Calculated properties

Within PET-OMAD-S (machine-learned potential), rhombohedral AlB₄N₅ [R3m] (P = 5 GPa) is found to have a lattice thermal conductivity (κxx + κyy + κzz)/3 at 300 K of 180.2 W/(m K), a phonon thermal conductivity perpendicular to the c-axis at 300 K of 238.9 W/(m K) and an isotropic average of the lattice thermal conductivity tensor at 300 K in the absence of isotopic disorder of 215.4 W/(m K).
Within r2SCAN meta-GGA, hexagonal ZrPtAl [P6₃/mmc] is found to have a ΔHf of -1.03 eV per atom.
tetragonal MgSc₂In [P4/mmm] was studied in SG4, where its ΔHf equals -0.33 eV per atom.
trigonal ScAgS₂ [P3m1] was studied in SOGGA, where its average high-frequency dielectric constant equals 8.629, its orientationally averaged refractive index in the long-wavelength limit equals 2.938 and its signed birefringence (nε − nω) equals 0.103.